Within DFT (r2SCAN), Cd4Zn2Se5Te (space group Cm) is found to have a unit-cell edge length a of 15.84 angstrom, a b of 4.267 angstrom and a c of 10.21 angstrom.